DFT results

crystal	symmetry	functional	remark	conduction-band effective mass [mₑ]
Cs2AcLaSe4	P2/m	TM	doubtful	0.52
GdGa3O6	C2/m	DFT-PBEsol	-	0.30
NaPt2S3	R-3m	r²SCAN+SOC	-	0.45
rhombohedral Be₂HgCd₂Se₅	R3m	DFT-PBEsol	-	0.08